Simulation summary

NaSrP (10-11) [P-62m, #189] / r2SCAN / surface formation energy 0.70 J/m2